Relaxed structures from a DFT study of the reaction O-H* + SiH(NMe2)3 → O-SiH(NMe2)2* + HNMe2 (first ligand exchange) on hydroxylated monoclinic HfO2(-111), with 2.3 terminal OH, 2.3 bridging OH and 2.3 H2O per nm²

They can include metastable forms and reference structures, such as a clean host or a free molecule. Learned potentials proposed many of the starting structures, and made any amorphous part.

A slab (C6H43Hf36N3O84Si), relaxed in r2SCAN+rVV10 with the first 54 atoms held:
173
Lattice="11.8704 0 0 -4.9449 11.0328 0 0 0 30" pbc="T T F"
H 5.781 0.335 6.001
H 0.175 4.016 6.002
H 6.436 7.677 6
H 2.74 1.61 6.149
H 3.403 8.965 6.148
O 3.085 2.509 6.249
H 2.27 3.106 6.204
H 9.008 5.277 6.155
H 8.532 6.772 6.205
O 3.746 9.864 6.249
H 2.931 10.46 6.204
O -2.521 6.178 6.25
O 6.57 0.337 6.549
O 7.226 7.679 6.548
O 0.965 4.016 6.55
H 7.351 2.435 6.778
H 1.745 6.111 6.779
H -3.86 9.795 6.774
O 7.866 3.129 7.224
O 2.26 6.805 7.224
O -3.345 10.486 7.223
O 10.631 0.476 7.784
O 5.025 4.154 7.785
O -0.58 7.831 7.784
O 4.208 0.469 7.934
O -1.397 4.146 7.936
O 4.867 7.824 7.936
Hf 9.511 2.274 8.338
Hf 3.906 5.952 8.338
Hf -1.699 9.63 8.337
Hf 3.778 2.548 8.42
Hf -1.828 6.225 8.42
Hf 4.438 9.903 8.42
O 8.237 0.675 8.486
O 2.632 4.353 8.487
O -2.974 8.031 8.483
Hf 6.253 0.118 8.598
O 1.75 1.951 8.561
Hf 0.649 3.796 8.598
O 8.016 5.628 8.565
Hf 6.913 7.473 8.598
O 2.41 9.307 8.561
Hf 0.501 0.396 8.899
Hf 6.766 4.074 8.9
Hf 1.161 7.751 8.899
O 5.815 2.093 9.198
O 0.21 5.771 9.199
O 6.476 9.449 9.198
O -0.583 2.231 9.48
O 5.682 5.909 9.48
O 0.077 9.586 9.479
O 8.479 3.11 9.806
O 2.873 6.789 9.806
O -2.731 10.466 9.805
O 3.741 2.861 10.458
O -1.861 6.541 10.459
O 4.406 10.212 10.458
O 6.623 0.163 10.835
O 1.017 3.844 10.838
O 7.281 7.522 10.841
O 0.205 0.293 11.022
O 6.469 3.974 11.024
O 0.865 7.649 11.023
Hf 5.461 1.996 11.356
Hf -0.142 5.674 11.359
Hf 6.126 9.348 11.359
O 4.202 0.415 11.58
Hf -0.263 2.297 11.616
O -1.402 4.091 11.576
Hf 5.998 5.981 11.636
O 4.863 7.768 11.583
Hf 0.397 9.651 11.613
O 9.655 1.682 11.833
Hf 8.51 3.491 11.803
O 4.047 5.362 11.836
Hf 2.908 7.163 11.813
O -1.558 9.04 11.833
Hf -2.701 10.843 11.807
Hf 8.397 0.1 12.034
Hf 2.785 3.783 12.042
Hf -2.817 7.46 12.043
O 1.774 1.809 12.387
O 8.035 5.492 12.384
O 2.436 9.162 12.387
O 7.236 1.94 12.563
O 1.63 5.621 12.575
O -3.976 9.295 12.576
O 4.498 2.903 12.94
O -1.107 6.569 12.946
O 5.165 10.241 12.947
O -0.22 2.702 13.621
O 0.435 10.051 13.615
O 6.033 6.382 13.652
O 8.858 3.558 13.925
O -2.361 10.919 13.937
O 3.255 7.238 13.959
O 8.045 0.015 14.18
O 2.425 3.683 14.197
O -3.166 7.371 14.203
Hf 1.493 1.711 14.509
Hf 7.76 5.385 14.501
Hf 2.151 9.07 14.505
O 0.221 0.16 14.754
Hf 7.608 1.98 14.78
O 6.508 3.818 14.774
Hf 2.012 5.67 14.807
O 0.886 7.522 14.775
Hf -3.599 9.348 14.809
O 5.628 1.423 14.941
Hf 4.479 3.236 14.965
O 0.034 5.103 14.985
Hf -1.123 6.917 14.976
O 6.305 8.776 15.048
Hf 5.143 10.595 14.971
Hf -1.264 3.521 15.091
Hf -0.601 10.874 15.089
Hf 4.996 7.188 15.174
O 4.048 5.278 15.435
O 9.65 1.641 15.457
O -1.548 8.987 15.453
O 3.226 1.639 15.643
O -2.379 5.307 15.636
O 3.884 9.015 15.62
O 0.363 2.599 16.211
O 6.672 6.209 16.188
O 1.044 10.006 16.196
H 1.563 10.71 16.622
H 0.895 3.244 16.699
O 7.322 1.779 16.845
H 7.189 6.775 16.772
O 1.733 5.725 16.859
O -3.797 9.468 16.872
H 11.094 0.685 17.141
O 5.266 3.351 17.116
H 5.646 4.246 17.11
O -0.435 7.025 17.137
O 5.867 10.789 17.141
H 6.066 2.732 17.163
H 0.445 6.49 17.152
H -0.163 7.952 17.209
H 6.732 10.265 17.196
H 8.133 1.791 17.36
H -2.986 9.458 17.385
H 2.46 5.851 17.483
H 4.521 7.089 17.512
H 2.607 8.845 17.893
H 3.44 10.362 18.225
H 6.941 8 18.422
C 3.026 9.459 18.692
H 7.878 6.54 18.83
H 2.455 4.153 18.884
H 4.212 4.276 18.965
Si 4.421 7.117 19.033
C 7.147 7.268 19.208
N 4.05 8.731 19.409
H 2.205 9.762 19.358
C 3.289 4.585 19.452
N 3.182 6.034 19.518
H 1.076 6.142 19.601
N 5.928 6.623 19.652
H 7.629 7.815 20.03
H 5.143 10.397 20.074
C 1.957 6.47 20.166
H 1.934 7.555 20.247
H 3.263 4.146 20.459
H 6.763 4.875 20.49
C 4.675 9.487 20.471
C 6.127 5.725 20.77
H 5.446 8.889 20.958
H 5.173 5.337 21.123
H 1.883 6.05 21.177
H 3.944 9.789 21.234
H 6.614 6.242 21.608

A slab (C6H43Hf36N3O84Si), relaxed in r2SCAN+rVV10 with the first 54 atoms held:
173
Lattice="11.8704 0 0 -4.9449 11.0328 0 0 0 30" pbc="T T F"
H 5.781 0.335 6.001
H 0.175 4.016 6.002
H 6.436 7.677 6
H 2.74 1.61 6.149
H 3.403 8.965 6.148
O 3.085 2.509 6.249
H 2.27 3.106 6.204
H 9.008 5.277 6.155
H 8.532 6.772 6.205
O 3.746 9.864 6.249
H 2.931 10.46 6.204
O -2.521 6.178 6.25
O 6.57 0.337 6.549
O 7.226 7.679 6.548
O 0.965 4.016 6.55
H 7.351 2.435 6.778
H 1.745 6.111 6.779
H -3.86 9.795 6.774
O 7.866 3.129 7.224
O 2.26 6.805 7.224
O -3.345 10.486 7.223
O 10.631 0.476 7.784
O 5.025 4.154 7.785
O -0.58 7.831 7.784
O 4.208 0.469 7.934
O -1.397 4.146 7.936
O 4.867 7.824 7.936
Hf 9.511 2.274 8.338
Hf 3.906 5.952 8.338
Hf -1.699 9.63 8.337
Hf 3.778 2.548 8.42
Hf -1.828 6.225 8.42
Hf 4.438 9.903 8.42
O 8.237 0.675 8.486
O 2.632 4.353 8.487
O -2.974 8.031 8.483
Hf 6.253 0.118 8.598
O 1.75 1.951 8.561
Hf 0.649 3.796 8.598
O 8.016 5.628 8.565
Hf 6.913 7.473 8.598
O 2.41 9.307 8.561
Hf 0.501 0.396 8.899
Hf 6.766 4.074 8.9
Hf 1.161 7.751 8.899
O 5.815 2.093 9.198
O 0.21 5.771 9.199
O 6.476 9.449 9.198
O -0.583 2.231 9.48
O 5.682 5.909 9.48
O 0.077 9.586 9.479
O 8.479 3.11 9.806
O 2.873 6.789 9.806
O -2.731 10.466 9.805
O 3.741 2.85 10.461
O -1.864 6.53 10.458
O 4.399 10.206 10.46
O 6.621 0.163 10.839
O 1.015 3.84 10.839
O 7.279 7.518 10.84
O 0.204 0.293 11.021
O 6.469 3.971 11.025
O 0.866 7.649 11.022
Hf 5.463 1.996 11.363
Hf -0.142 5.671 11.357
Hf 6.121 9.349 11.358
O 4.205 0.414 11.595
Hf -0.265 2.294 11.616
O -1.401 4.092 11.596
Hf 5.998 5.974 11.633
O 4.866 7.769 11.598
Hf 0.397 9.649 11.616
O 9.648 1.683 11.818
Hf 8.509 3.486 11.809
O 4.042 5.36 11.821
Hf 2.909 7.165 11.811
O -1.562 9.039 11.82
Hf -2.7 10.842 11.806
Hf 8.393 0.103 12.04
Hf 2.792 3.776 12.041
Hf -2.817 7.456 12.035
O 1.771 1.805 12.391
O 8.036 5.485 12.393
O 2.435 9.161 12.395
O 7.233 1.938 12.576
O 1.63 5.618 12.569
O -3.98 9.294 12.57
O 4.512 2.916 12.949
O -1.095 6.591 12.938
O 5.172 10.273 12.943
O -0.241 2.661 13.627
O 6.011 6.33 13.648
O 0.424 10.023 13.625
O 8.841 3.544 13.94
O -2.374 10.9 13.934
O 3.246 7.229 13.954
O 8.042 0.006 14.192
O 2.427 3.675 14.189
O -3.165 7.361 14.184
Hf 1.485 1.703 14.516
Hf 7.749 5.381 14.518
Hf 2.146 9.06 14.518
O 0.232 0.147 14.839
Hf 7.601 1.973 14.811
Hf 1.998 5.652 14.78
O 0.891 7.507 14.819
Hf -3.612 9.33 14.787
O 5.621 1.413 14.935
O 6.508 3.816 14.869
O 0.014 5.097 14.926
O 6.272 8.772 14.944
Hf 4.481 3.232 14.99
Hf -1.129 6.907 14.967
Hf 5.135 10.583 14.972
Hf -1.268 3.508 15.095
Hf -0.61 10.863 15.093
Hf 4.995 7.176 15.161
O 9.648 1.628 15.485
O 4.037 5.277 15.462
O -1.566 8.983 15.47
O 3.216 1.619 15.628
O -2.375 5.306 15.636
O 3.877 8.997 15.641
O 0.385 2.645 16.204
O 6.725 6.336 16.162
O 1.04 9.998 16.206
H 0.908 3.337 16.641
H 7.216 7.048 16.603
H 1.557 10.701 16.638
O 1.703 5.509 16.833
O -3.891 9.161 16.847
O 7.303 1.729 16.867
H 11.113 0.505 17.237
H 5.972 2.634 17.222
O 5.098 3.129 17.177
H 0.408 6.416 17.186
O -0.419 6.996 17.15
H -0.085 7.904 17.197
H 6.66 10.052 17.197
O 5.834 10.632 17.166
H 2.541 5.544 17.302
H -3.064 9.186 17.336
H 8.117 1.725 17.379
H 4.637 6.989 17.541
H 5.204 3.981 17.641
H 3.431 8.915 18.051
H 8.549 7.053 18.349
H 7.619 5.561 18.417
H 3.281 3.72 18.945
C 7.869 6.462 18.976
Si 5.06 6.795 18.981
H 2.734 5.404 19.135
C 3.252 8.917 19.127
N 6.679 7.22 19.319
H 2.169 8.859 19.299
N 4.814 5.128 19.386
H 7.665 9.082 19.37
C 3.436 4.653 19.497
H 3.603 9.881 19.521
N 3.929 7.802 19.761
H 5.752 3.307 19.886
H 8.43 6.176 19.877
C 7 8.468 19.988
C 5.699 4.344 20.237
H 6.096 9.044 20.181
H 6.703 4.756 20.251
H 3.181 4.472 20.55
H 7.504 8.28 20.946
C 3.725 7.723 21.191
H 5.328 4.32 21.272
H 2.658 7.63 21.431
H 4.241 6.852 21.602
H 4.105 8.614 21.712

A slab (C6H43Hf36N3O84Si), relaxed in r2SCAN+rVV10 with the first 54 atoms held:
173
Lattice="11.8704 0 0 -4.9449 11.0328 0 0 0 30" pbc="T T F"
H 5.781 0.335 6.001
H 0.175 4.016 6.002
H 6.436 7.677 6
H 2.74 1.61 6.149
H 3.403 8.965 6.148
O 3.085 2.509 6.249
H 2.27 3.106 6.204
H 9.008 5.277 6.155
H 8.532 6.772 6.205
O 3.746 9.864 6.249
H 2.931 10.46 6.204
O -2.521 6.178 6.25
O 6.57 0.337 6.549
O 7.226 7.679 6.548
O 0.965 4.016 6.55
H 7.351 2.435 6.778
H 1.745 6.111 6.779
H -3.86 9.795 6.774
O 7.866 3.129 7.224
O 2.26 6.805 7.224
O -3.345 10.486 7.223
O 10.631 0.476 7.784
O 5.025 4.154 7.785
O -0.58 7.831 7.784
O 4.208 0.469 7.934
O -1.397 4.146 7.936
O 4.867 7.824 7.936
Hf 9.511 2.274 8.338
Hf 3.906 5.952 8.338
Hf -1.699 9.63 8.337
Hf 3.778 2.548 8.42
Hf -1.828 6.225 8.42
Hf 4.438 9.903 8.42
O 8.237 0.675 8.486
O 2.632 4.353 8.487
O -2.974 8.031 8.483
Hf 6.253 0.118 8.598
O 1.75 1.951 8.561
Hf 0.649 3.796 8.598
O 8.016 5.628 8.565
Hf 6.913 7.473 8.598
O 2.41 9.307 8.561
Hf 0.501 0.396 8.899
Hf 6.766 4.074 8.9
Hf 1.161 7.751 8.899
O 5.815 2.093 9.198
O 0.21 5.771 9.199
O 6.476 9.449 9.198
O -0.583 2.231 9.48
O 5.682 5.909 9.48
O 0.077 9.586 9.479
O 8.479 3.11 9.806
O 2.873 6.789 9.806
O -2.731 10.466 9.805
O 3.741 2.851 10.457
O -1.865 6.533 10.46
O 4.401 10.208 10.459
O 6.621 0.161 10.839
O 1.014 3.842 10.838
O 7.28 7.518 10.839
O 0.203 0.292 11.022
O 6.471 3.973 11.024
O 0.865 7.649 11.022
Hf 5.463 1.993 11.359
Hf -0.145 5.675 11.359
Hf 6.123 9.349 11.36
O 4.204 0.414 11.599
Hf -0.264 2.294 11.616
O -1.402 4.093 11.592
Hf 6.001 5.975 11.626
O 4.866 7.767 11.59
Hf 0.395 9.649 11.617
O 9.65 1.682 11.828
Hf 8.509 3.489 11.809
O 4.046 5.362 11.826
Hf 2.908 7.166 11.81
O -1.563 9.04 11.819
Hf -2.703 10.839 11.809
Hf 8.395 0.099 12.04
Hf 2.789 3.778 12.035
Hf -2.819 7.46 12.044
O 1.773 1.805 12.389
O 8.034 5.488 12.398
O 2.433 9.161 12.394
O 7.234 1.939 12.571
O 1.631 5.62 12.571
O -3.98 9.292 12.574
O 4.51 2.917 12.937
O -1.096 6.599 12.943
O 5.161 10.248 12.947
O -0.237 2.677 13.621
O 6.029 6.358 13.645
O 0.421 10.011 13.628
O 8.84 3.557 13.939
O 3.249 7.23 13.946
O -2.371 10.899 13.941
O 8.041 0.007 14.19
O 2.43 3.676 14.181
O -3.168 7.366 14.202
Hf 1.481 1.706 14.514
Hf 7.753 5.384 14.527
Hf 2.151 9.062 14.52
O 0.213 0.161 14.772
Hf 7.596 1.976 14.798
O 6.501 3.817 14.841
Hf 2.001 5.647 14.783
O 0.907 7.5 14.839
Hf -3.606 9.343 14.811
O 5.614 1.413 14.913
O 0.011 5.099 14.912
Hf 4.471 3.227 14.969
Hf -1.125 6.911 14.975
O 6.292 8.783 15.005
Hf 5.134 10.594 14.978
Hf -1.268 3.514 15.09
Hf 5.002 7.189 15.132
Hf -0.607 10.861 15.096
O 9.637 1.639 15.474
O 4.033 5.288 15.459
O -1.556 8.972 15.475
O 3.22 1.626 15.629
O -2.379 5.311 15.65
O 3.883 8.993 15.64
O 0.379 2.646 16.197
O 6.66 6.281 16.183
O 1.048 10.005 16.201
H 0.899 3.345 16.632
H 1.567 10.707 16.633
O 1.67 5.396 16.836
H 7.141 6.794 16.849
O 7.276 1.713 16.851
O -3.838 9.463 16.868
O 5.129 3.203 17.149
O -0.379 6.95 17.14
O 5.825 10.732 17.148
H 11.019 0.633 17.209
H 5.956 2.626 17.19
H 0.428 6.335 17.165
H -0.014 7.845 17.207
H 6.709 10.228 17.188
H 5.446 4.102 17.329
H 8.079 1.731 17.38
H 2.456 5.409 17.388
H -3.035 9.495 17.393
H 4.033 6.797 17.509
H 5.436 7.731 18.116
H 7.259 4.551 18.327
H -2.659 5.957 18.272
C 4.599 7.097 18.412
H -2.531 7.703 18.369
H 3.426 4.604 18.828
C -2.854 6.814 18.918
H 3.906 7.714 18.999
N 5.048 5.945 19.157
N 7.603 6.908 19.24
Si 6.692 5.459 19.359
H 7.492 8.998 19.439
C 3.957 5.118 19.641
H 7.328 2.753 19.799
H -2.223 6.728 19.814
C 7.295 8.092 20.024
H 3.228 5.72 20.198
H 4.34 4.342 20.302
H 6.244 8.101 20.316
C 7.054 3.097 20.797
N 6.812 4.523 20.788
H 7.904 8.142 20.939
H 6.161 2.535 21.111
H 7.867 2.836 21.486
H 6.248 6.125 22.016
C 6.42 5.049 22.078
H 5.494 4.583 22.449
H 7.199 4.875 22.83

A slab (C6H43Hf36N3O84Si), relaxed in r2SCAN+rVV10 with the first 54 atoms held:
173
Lattice="11.8704 0 0 -4.9449 11.0328 0 0 0 30" pbc="T T F"
H 5.781 0.335 6.001
H 0.175 4.016 6.002
H 6.436 7.677 6
H 2.74 1.61 6.149
H 3.403 8.965 6.148
O 3.085 2.509 6.249
H 2.27 3.106 6.204
H 9.008 5.277 6.155
O -2.521 6.178 6.25
H 8.532 6.772 6.204
O 3.746 9.864 6.249
H 2.93 10.46 6.204
O 6.57 0.337 6.549
O 7.226 7.679 6.548
O 0.964 4.016 6.55
H 7.351 2.435 6.778
H 1.745 6.111 6.779
H -3.86 9.795 6.774
O 7.866 3.129 7.224
O 2.26 6.805 7.224
O -3.345 10.486 7.223
O 10.631 0.476 7.784
O 5.026 4.154 7.785
O -0.58 7.831 7.784
O 4.208 0.469 7.934
O -1.398 4.146 7.936
O 4.867 7.824 7.936
Hf 9.511 2.274 8.338
Hf 3.906 5.952 8.338
Hf -1.699 9.63 8.337
Hf 3.778 2.548 8.42
Hf -1.828 6.225 8.42
Hf 4.438 9.903 8.42
O 8.237 0.675 8.486
O 2.632 4.353 8.487
O -2.974 8.031 8.483
Hf 6.253 0.118 8.598
O 1.75 1.951 8.561
Hf 0.649 3.796 8.598
O 8.016 5.628 8.565
Hf 6.913 7.473 8.598
O 2.41 9.307 8.561
Hf 0.501 0.396 8.9
Hf 6.766 4.074 8.9
Hf 1.161 7.751 8.899
O 5.815 2.093 9.198
O 0.21 5.771 9.199
O 6.476 9.449 9.198
O -0.583 2.231 9.48
O 5.682 5.909 9.48
O 0.077 9.586 9.479
O 8.479 3.11 9.806
O 2.873 6.789 9.806
O -2.731 10.466 9.805
O 3.74 2.846 10.463
O -1.866 6.525 10.457
O 4.397 10.203 10.461
O 6.619 0.16 10.841
O 1.015 3.839 10.841
O 7.277 7.518 10.838
O 0.205 0.292 11.021
O 6.469 3.968 11.024
O 0.867 7.648 11.022
Hf 5.461 1.995 11.368
Hf -0.142 5.671 11.357
Hf 6.12 9.35 11.36
O 4.206 0.413 11.61
Hf -0.263 2.292 11.614
O -1.4 4.093 11.609
Hf 5.998 5.971 11.624
O 4.866 7.769 11.605
Hf 0.397 9.647 11.619
O 9.646 1.682 11.81
Hf 8.508 3.481 11.808
O 4.04 5.36 11.813
Hf 2.908 7.164 11.811
O -1.565 9.04 11.809
Hf -2.701 10.84 11.809
Hf 8.392 0.101 12.043
Hf 2.794 3.774 12.044
Hf -2.819 7.46 12.033
O 1.774 1.803 12.397
O 8.035 5.484 12.389
O 2.432 9.158 12.403
O 7.232 1.934 12.578
O 1.63 5.617 12.573
O -3.981 9.294 12.572
O -1.087 6.617 12.93
O 5.172 10.28 12.944
O 4.517 2.924 12.955
O -0.247 2.634 13.624
O 6 6.31 13.641
O 0.414 9.996 13.635
O 8.83 3.535 13.939
O -2.379 10.889 13.941
O 3.24 7.221 13.952
O 2.435 3.674 14.191
O -3.168 7.357 14.178
O 3.092 11.03 14.197
Hf 1.482 1.698 14.523
Hf 7.746 5.373 14.511
Hf 2.146 9.054 14.53
Hf 7.593 1.967 14.816
Hf 1.987 5.641 14.784
Hf -3.618 9.32 14.799
O 0.235 0.14 14.867
O 5.611 1.411 14.932
O 6.502 3.812 14.88
O -0.004 5.092 14.864
O 0.901 7.495 14.882
O 6.264 8.768 14.914
Hf 4.477 3.232 15.005
Hf -1.135 6.902 14.957
Hf 5.129 10.577 14.977
Hf -1.269 3.499 15.083
Hf 4.998 7.17 15.141
Hf -0.614 10.855 15.099
O 9.642 1.621 15.483
O 4.017 5.297 15.509
O -1.576 8.974 15.489
O 3.215 1.616 15.629
O -2.374 5.304 15.619
O 3.879 8.983 15.652
O 6.723 6.332 16.141
O 0.385 2.669 16.193
O 1.044 10.007 16.207
H 0.896 3.398 16.595
H 7.219 7.013 16.627
H 1.559 10.715 16.633
O 1.611 5.308 16.816
O 7.294 1.715 16.869
O -3.945 9.094 16.853
H 11.123 0.481 17.236
H 5.931 2.619 17.245
O 5.072 3.13 17.195
H 0.34 6.281 17.186
O -0.454 6.904 17.161
H -0.074 7.791 17.237
H 6.633 10.013 17.199
O 5.821 10.617 17.168
H 2.419 5.284 17.334
H 8.108 1.699 17.381
H -3.147 9.119 17.388
H 5.183 3.96 17.71
H 8.888 5.536 17.9
H 5.107 7.243 17.895
H 7.438 4.58 18.18
C 8.142 5.266 18.653
H 3.211 6.036 18.813
H -2.685 7.627 18.908
H 3.131 4.262 19.017
H 4.247 9.072 18.95
Si 5.775 6.701 19.123
N 7.462 6.45 19.154
N 5.038 5.127 19.321
C 3.582 5.188 19.394
H 8.66 4.735 19.466
C 8.398 7.441 19.649
H 7.888 8.379 19.865
C 4.514 9.033 20.007
H 5.21 3.162 20.05
H 5.03 9.971 20.25
C 5.548 4.173 20.303
H 6.635 4.177 20.32
N 5.36 7.889 20.278
H 3.234 5.334 20.427
H -2.974 7.095 20.567
H 3.59 8.997 20.601
H 5.186 4.402 21.315
C 5.774 7.785 21.661
H 6.411 6.909 21.803
H 6.345 8.668 21.977
H 4.911 7.692 22.334

A slab (C4H36Hf36N2O84Si), relaxed in r2SCAN+rVV10 with the first 54 atoms held:
163
Lattice="11.8704 0 0 -4.9449 11.0328 0 0 0 30" pbc="T T F"
H 5.781 0.335 6.001
H 0.175 4.016 6.002
H 6.436 7.677 6
H 2.74 1.61 6.149
H 3.403 8.965 6.148
O 3.085 2.509 6.249
H 2.27 3.106 6.204
H 9.008 5.277 6.155
H 8.532 6.772 6.204
O 3.746 9.864 6.249
H 2.931 10.46 6.204
O -2.521 6.178 6.25
O 6.57 0.337 6.549
O 7.226 7.679 6.548
O 0.965 4.016 6.55
H 7.351 2.435 6.778
H 1.745 6.111 6.779
H -3.86 9.795 6.774
O 7.866 3.129 7.224
O 2.26 6.805 7.224
O -3.345 10.486 7.223
O 10.631 0.476 7.784
O 5.025 4.154 7.785
O -0.58 7.831 7.784
O 4.208 0.469 7.934
O -1.397 4.146 7.936
O 4.867 7.824 7.936
Hf 9.511 2.274 8.338
Hf 3.906 5.952 8.338
Hf -1.699 9.63 8.337
Hf 3.778 2.548 8.42
Hf -1.828 6.225 8.42
Hf 4.438 9.903 8.42
O 8.237 0.675 8.486
O 2.632 4.353 8.487
O -2.974 8.031 8.483
Hf 6.253 0.118 8.598
O 1.75 1.951 8.561
Hf 0.649 3.796 8.598
O 8.016 5.628 8.565
Hf 6.913 7.473 8.598
O 2.41 9.307 8.561
Hf 0.501 0.396 8.899
Hf 6.766 4.074 8.9
Hf 1.161 7.751 8.899
O 5.815 2.093 9.198
O 0.21 5.771 9.199
O 6.476 9.449 9.198
O -0.583 2.231 9.48
O 5.682 5.909 9.48
O 0.077 9.586 9.479
O 8.479 3.11 9.806
O 2.873 6.789 9.806
O -2.731 10.466 9.805
O 3.737 2.856 10.463
O -1.855 6.536 10.456
O 4.403 10.209 10.454
O 6.62 0.166 10.833
O 1.02 3.851 10.842
O 7.278 7.517 10.845
O 0.204 0.296 11.019
O 6.466 3.975 11.027
O 0.865 7.64 11.026
Hf 5.461 1.998 11.355
Hf -0.136 5.669 11.355
Hf 6.123 9.348 11.356
O 4.203 0.414 11.586
Hf -0.268 2.299 11.612
O -1.404 4.089 11.56
O 4.865 7.769 11.6
Hf 0.399 9.645 11.606
Hf 5.991 5.981 11.666
O 9.655 1.687 11.834
Hf 8.508 3.496 11.803
O 4.035 5.363 11.824
Hf 2.914 7.164 11.821
O -1.557 9.03 11.833
Hf -2.7 10.842 11.8
Hf 8.394 0.105 12.028
Hf -2.82 7.449 12.031
Hf 2.786 3.782 12.052
O 1.768 1.809 12.383
O 8.032 5.491 12.386
O 2.443 9.162 12.379
O 7.233 1.947 12.566
O 1.634 5.621 12.604
O -3.979 9.297 12.562
O 4.51 2.926 12.943
O -1.113 6.518 12.947
O 5.166 10.262 12.933
O -0.215 2.742 13.62
O 0.436 10.03 13.598
O 6.002 6.312 13.688
O 8.834 3.555 13.926
O -2.371 10.918 13.923
O 3.269 7.256 13.985
O 8.045 0.008 14.166
O 2.414 3.67 14.21
O -3.163 7.375 14.17
Hf 1.492 1.707 14.497
Hf 7.739 5.391 14.511
Hf 2.148 9.068 14.5
O 0.218 0.159 14.735
O 0.856 7.524 14.682
Hf 7.598 1.972 14.783
Hf 2.03 5.69 14.801
Hf -3.622 9.338 14.774
O 5.616 1.395 14.854
Hf 4.495 3.231 14.967
O 6.52 3.804 14.957
Hf -1.124 6.923 14.953
O 6.265 8.791 14.989
Hf 5.129 10.598 14.954
Hf -1.275 3.524 15.091
Hf -0.606 10.859 15.054
O 0.092 5.101 15.152
Hf 4.986 7.195 15.29
O 4.059 5.227 15.395
O -1.569 8.987 15.433
O 9.634 1.662 15.453
O -2.356 5.313 15.597
O 3.205 1.612 15.664
O 3.869 9.046 15.653
O 6.829 6.393 16.145
O 0.323 2.524 16.221
O 1.015 9.995 16.18
H 7.347 7.075 16.595
H 1.555 10.689 16.606
O 7.27 1.569 16.824
H 0.849 3.125 16.759
O 2.011 6.264 16.824
O -3.85 9.291 16.848
H 11.218 0.741 17.03
H 0.413 6.694 17.13
O -0.48 7.14 17.125
O 5.923 10.869 17.104
H 5.959 2.384 17.176
O 5.056 2.852 17.181
H -0.27 8.086 17.159
H 6.736 10.281 17.171
H -3.024 9.29 17.337
H 8.061 1.594 17.37
H 4.412 2.175 17.422
N 4.512 7.032 17.69
H 4.41 4.927 17.866
H 6.024 5.587 18.041
Si 2.74 7.11 17.98
H 2.407 8.549 18.022
H 4.786 9.097 18.062
H 6.256 8.124 18.207
C 4.977 5.753 18.282
C 5.181 8.144 18.401
H 1.948 4.55 18.767
H 4.848 5.774 19.37
N 2.264 6.481 19.496
H 5.033 8.057 19.485
C 1.998 5.078 19.721
H 1.039 4.943 20.236
H 2.778 4.6 20.333
H 2.465 8.318 20.478
C 2.323 7.261 20.712
H 1.39 7.164 21.283
H 3.146 6.945 21.37
